Simulation summary

* RuF5* → RuF4* + F* on H-precovered, Al-terminated RuAl(100) (14.9 H/nm²), cell cross-section 1.07 nm^2: harmonic transition-state theory on optB88-vdW//rev-vdW-DF2 (remark: the same calculation in rev-vdW-DF2 missed its lab check on clean surfaces' barriers; the layer rearranges into a higher form than its reference, and a lower one may exist; may be too fast, as any rise to the separated fragments isn't counted) log₁₀ of the forward rate constant k_f (s⁻¹) at 200 °C 6.9, log₁₀ of the forward rate constant k_f (s⁻¹) at 300 °C 8.1, log₁₀ of the forward rate constant k_f (s⁻¹) at 400 °C 8.9
* dissociation of adsorbed SiH3SiH2 into adsorbed SiH3 and SiH2 on the Si-terminated Mo3Si(110) surface precovered with 14.8 silicon atoms per nm², cell cross-section 1.35 nm^2: harmonic transition-state theory on optB88-vdW//rev-vdW-DF2 (remark: the same calculation in rev-vdW-DF2 missed its lab check on clean surfaces' barriers; the layer has a lower arrangement that the search missed) log₁₀ of the forward rate constant k_f (s⁻¹) at 200 °C 0.7, log₁₀ of the forward rate constant k_f (s⁻¹) at 300 °C 2.7, log₁₀ of the forward rate constant k_f (s⁻¹) at 400 °C 4.1
* α-cristobalite SiO2(101) surface with a single-silanol density of 4.9 nm⁻², reaction O-MoCl4* + iPrOH → O-MoCl3(OiPr)* + HCl (co-reactant's ligand exchange; following O-H* + MoCl5 → O-MoCl4* + HCl; the grafted Mo is bonded to one O of the surface), periodic surface cell, 1.63 nm²: RPBE//r²SCAN+rVV10 (remark: r2SCAN+rVV10 missed its lab check on barriers; the path ends above the lowest product, and the step's own rise may be far lower) overall activation energy, largest rise from any state to a later one, with desorption included 0.85 eV
* monoclinic HfO2 (P21/c), Ba on Hf's site next to Ta on Hf's site, net spin 0 μB at charge -1 and 1 μB at charge -2: DFT (r2SCAN) (remark: from an extrapolated curve; such barriers missed their lab check, and real ones can be far lower) Marcus barrier for electron capture in charge state -1 0.06 eV
* Ge(001)-2×1 with all other surface sites capped by H, gain peak (mostly the antisymmetric stretch of H bonded to B and Ge) in the infrared difference spectrum (after less before, reacting groups only, field normal to the surface, 20 cm-1 line width) of the step B2H6(g) → BH3* + BH3(g) (at the two atoms of one dimer (bare Ge and bare Ge)), supercell cross-section 2.6 nm²: r²SCAN+rVV10 (remark: not checked against measurements; the product may have lower forms) increase in infrared intensity per cell (equivalent single line of the same height) 15 km/mol
* the third transition state in the aqueous cleavage of the Hf-O bond of Hf(OH)3-OAl(OH)2(H2O) (a cluster model of doped or mixed HfO2) by HF2⁻, 3 further explicit waters, etchant at 1 mol/L, a path on which the metal first binds the new group; at this point: Hf-O breaks: B3LYP-D4/C-PCM interatomic distance r(Hf-O) for the bond to the departing group 2.901 Å, modulus of the imaginary frequency ω_i 106 cm-1
* P/Cu(100), phosphorus coverage of 1.7 nm⁻², most stable position: rev-vdW-DF2 maximal displacement magnitude among host atoms 0.11 Å, host-lattice distortion energy E_dist 0.09 eV
* Ta (Im-3m), Zn on Ta's site at the 1/2⟨111⟩ 71° mixed dislocation, Burgers vector 1/2⟨111⟩, line along ⟨111⟩, glide plane (110), one defect per 8.5 Å of line: DFT (PBEsol) nearest-neighbor distance of Zn at the dislocation core 2.56 Å, Löwdin atomic charge of Zn at the dislocation core 1.14 e, distance from the dislocation core center to the most stable site 1.4 Å, ΔV/V (Voronoi) of its most favorable site in the clean core -4.4 %
* reaction Ti(N(CH3)2)3(Cp)* → Ti(N(CH3)2)3* + (Cp)* on Si-terminated C49-TiSi2(021) (axes a < c < b): rev-vdW-DF2 (remark: this method missed its lab check; only an estimate, as no saddle converged) barrier height from the adsorbed reactant to the transition state 0.83 eV, transition-state energy relative to the gas-phase reactant -0.39 eV
* hydroxylated (010) surface of β-Ga2O3 with OH densities of 5.8 nm⁻² (terminal) and 5.8 nm⁻² (bridging), Cl atom (in AlCl2; bonded to Al, and to Ga of the surface; accepting an H bond from O) of the adsorbed product of the step O-H* + AlCl3 → O-AlCl2* + HCl, at a coverage of 0.73/nm²: PBEsol ΔSCF on r²SCAN+rVV10 geometries (remark: not checked against measurements; the product may have lower forms) Cl 2p3/2 core-electron binding energy shift (ΔCEBE) relative to Cl bound to Al in an isolated AlCl3 molecule -2.46 eV
* TaSi2 (P6222), interstitial Pd diffusion: DFT (r2SCAN) (remark: not checked against measurements) E_m along [100] 1.48 eV, migration barrier in all three dimensions 1.74 eV, solution energy at the highest saddle point, relative to bulk Pd 4.57 eV
* the reaction HiPr-amd* → iPr-amd* + H* on Al-terminated NiAl(100), HiPr-amd: N,N'-diisopropylacetamidine, iPr-amd: N,N'-diisopropylacetamidinate: RPBE//rev-vdW-DF2 (remark: not checked against measurements) ΔE of reaction with adsorbates at infinite separation -0.81 eV
* polar o-phase (Pca21) ZrO2 containing uncompensated O vacancies at a site concentration of 1.56%, epitaxially matched to polar-phase (001) at +2% in-plane biaxial strain, oriented to minimize its own energy, Zr32O63 cell: DFT (PBEsol) (remark: not checked against measurements) energy above the polar Pca2_1 film -7.8 meV per formula unit
* SiH2Cl–Cl bond-breaking step SiH2Cl2* → SiH2Cl* + Cl* on Si-terminated NbSi2(10-12) with 7.8 CH3O nm⁻² preadsorbed, cell cross-section 1.53 nm^2: r²SCAN+rVV10//rev-vdW-DF2 (remark: the same calculation in rev-vdW-DF2 missed its lab check on clean surfaces' barriers; the surface itself rearranges; an adsorbed state may be short-lived; it may split as it lands; the layer rearranges into a higher form than its reference, and a lower one may exist; only an estimate, as no saddle converged; further bonds break past the saddle) barrier height from the adsorbed reactant to the transition state 1.65 eV
* clean (10-10) surface of wurtzite ZnO, O atom (in C5HF6O2; bonded to C, and to Zn of the surface; one of 2 alike) of reacted hexafluoroacetylacetone (enol) (split into C5HF6O2 (on Zn) and H (on O)), at a coverage of 0.75/nm²: PBEsol ΔSCF on r²SCAN+rVV10 geometries (remark: its lab check passed, but had no case like this; other products may be lower) O 1s core ionization energy (relative to the vacuum level of the surface with no adsorbate, calibrated using one experimental peak) 537.26 eV, O 1s BE shift from the substrate signal 1.65 eV
* Zr substituted at the Ru position in non-crystalline Ru80P20, mean value over the sites sampled: PBEsol on r²SCAN geometries (remark: not checked against measurements; a learned potential made the glass) formation energy of the substitutional atom, bulk Zr and Ru references -1.53 eV
* amorphous Ga-Zn oxide (Ga:Zn = 5:1), O atom (of a hydroxyl; neighbours Ga at 1.96 Å (which has 5 O), Ga at 1.97 Å (5 O); H at 0.974 Å; 0.97 Å from the defect) at interstitial H (charge -1; as a hydroxyl; nearest metals Ga at 2.4 Å, Ga at 2.5 Å, Ga at 2.5 Å, Ga at 2.7 Å and Ga at 2.9 Å): LAK ΔSCF on r²SCAN geometries (remark: a learned potential made the glass; metals trap two of the electrons; includes a lasting rearrangement of the glass; without the cell's charged background, about 0.2 eV higher per unit of positive charge) XPS chemical shift ΔE_b of the O 1s level relative to its mean in the defect-free film 1.07 eV
* the gas-phase dissociative ionization e⁻ + CoCp(C4H6) → CoCp + 1,3-C4H6⁺ + 2 e⁻, ligand: butadiene: ωB97M-V//ωB97X-D3(BJ) (remark: not checked against measurements) thermodynamic threshold (T = 0 K) 10.91 eV
* TiN(111), with a full layer of NH in the places of the next N, O atom (bonded to O, and to Ti of the surface; one of 2 alike) of intact adsorbed O3, coverage 1.08 per nm²: RPBE ΔSCF on r²SCAN+rVV10 geometries (remark: not checked against measurements; an idealized termination; at best metastable, as a reacted form is lower; a bond of the surface opens) O 1s XPS BE shift (ref. O bonded to O in O3 gas, adsorbate-free surface WF added) -8.08 eV
* near-interface arsenic vacancy in the Al2O3/In-terminated InAs(001) stack, InAs side of interface 1 (upper cation-terminated (001) face, against Al2O3), 2.0 Å deep, coordinated by 4 In: DFT (r2SCAN) (remark: one site in one model; one charge is only metastable; includes a wider rearrangement of the stack; the defect moves or rebonds away from this site; not converged with the cell's size; the same calculation in HSE06 missed its lab check) E(-1/-3) − E_V, with E_V of InAs 1.24 eV
* amorphous InZnO_x (In/Zn = 1/5), Zn atom (bonded to 4 O; 3.97 Å from the defect) at an O vacancy holding one H (charge +1; as H on metal; the missing O was bonded to 4 Zn; nearest metals Zn at 1.9 Å, Zn at 1.9 Å, Zn at 2.1 Å, Zn at 2.6 Å and Zn at 3.2 Å): HSE06 on r²SCAN geometries (remark: such values missed their lab check; a learned potential made the glass) QCC C_Q for Zn-67 20.8 MHz
* clean GaAs(111)A-2×2, reaction AsH3(g) → AsH2* + H* (dissociative adsorption; AsH2 goes to the Ga atom and H to the As atom) at two bonded surface atoms (bare Ga and bare As), 1.66 nm² cell: r²SCAN+rVV10 length of the newly formed As-Ga bond in the product 2.44 Å, length of the newly formed H-As bond in the product 1.51 Å
* the reaction Ru(Me-amd)2(CO)2* → Ru(Me-amd)2(CO)* + CO* on Ru/Si-terminated CsCl-type RuSi(110), Me-amd: N,N'-dimethylacetamidinate: r²SCAN+rVV10//rev-vdW-DF2 (remark: this method puts whole depositions too far uphill) ΔE of reaction with adsorbates at infinite separation -2.69 eV
* VN (P-6m2), Bi on the N site (Bi_N): DFT (r2SCAN) (remark: not checked against measurements) dissolution energy of Bi with bulk Bi and N2 as reference states 14.48 eV
* ScCl3 on Al/Sc-terminated Al3Sc(111) in the presence of preadsorbed C2H5 (5.2 × 10¹⁴ cm⁻²), cell cross-section 1.16 nm^2: rev-vdW-DF2 (remark: this method missed its lab check on clean surfaces) surface binding energy of the adsorbate, E_b (negative if bound) -1.23 eV
* HfF4(ads) on HfN(100) with Hf/N termination: RPBE//rev-vdW-DF2 (remark: the same calculation in rev-vdW-DF2 missed its lab check on binding energies) Gibbs adsorption energy within the harmonic approximation at 200 °C and 10 Pa -0.73 eV, Gibbs adsorption energy within the harmonic approximation at 300 °C and 10 Pa -0.46 eV, Gibbs adsorption energy within the harmonic approximation at 400 °C and 10 Pa -0.20 eV
* RuCp2 adsorbate on the bare Ru(10-10) surface, molecularly adsorbed at 1.09 per nm²: r²SCAN+rVV10 (remark: this method missed its lab check; at best metastable, as a reacted form is lower in r2SCAN+rVV10) adsorption energy, negative when adsorption is favourable -1.56 eV
* protolytic ligand substitution of NbBr5(g) with (CH3)3CNH2(g) that produces Nb((CH3)3CNH)Br4(g) and releases HBr(g): transition-state theory with Eckart tunneling on PBE0-D3(BJ)//ωB97X-D3(BJ) (remark: the same calculation in ωB97M-V missed its lab check on rates) log10 rate constant (cm3 molecule-1 s-1, 100 °C, high-P limit) -20.1, log10 rate constant (cm3 molecule-1 s-1, 200 °C, high-P limit) -19.1, log10 rate constant (cm3 molecule-1 s-1, 300 °C, high-P limit) -18.5, log10 rate constant (cm3 molecule-1 s-1, 400 °C, high-P limit) -18.0
* Mo2C (Pbcn), In solute, chemical potentials bounded by the elemental phases or spontaneous vacancy formation, competing compounds not considered: DFT (r2SCAN) (remark: this method missed its lab check) equilibrium activation energy for diffusion by the Mo vacancy mechanism, relative to its most stable site (Mo-rich limit) 4.96 eV, C-rich equilibrium activation enthalpy of diffusion via V_Mo, with its most stable site as the zero of energy 4.70 eV
* bixbyite In2O3, C–Sn defect pair (CO–SnIn), energetically preferred configuration in each charge state: hybrid DFT (HSE06) (remark: not checked against measurements) relaxation volume ΔV_rel of the 0 charge state 3.4 Å³
* α-quartz GeO2 (P3121), Al–N defect pair (AlGe–NO), q = +1, S = 1/2, approximately C1 symmetry: hybrid DFT (HSE06) summed spin population Σρ(Al) 0.00 electrons, summed spin population Σρ(Ge) 0.01 electrons, summed spin population Σρ(N) 0.67 electrons, summed spin population Σρ(O) 0.33 electrons
* amorphous In-Ga oxide (In:Ga = 1:2), Ga atom (bonded to 4 O; 3.96 Å from the defect) at an O vacancy (charge +2; the missing O was bonded to 3 Ga; nearest metals Ga at 1.9 Å, Ga at 2.1 Å, Ga at 2.4 Å, Ga at 3.1 Å and In at 3.3 Å): DFT (r2SCAN) (remark: not checked against measurements; a learned potential made the glass; without the cell's charged background, about 0.2 eV higher per unit of positive charge; with the core hole its sign may differ) initial-state Ga 1s core-level shift (CLS) from the mean Ga binding energy in the defect-free film 0.62 eV, Ga 1s BE shift (initial state only, same atom, defective minus pristine) 0.21 eV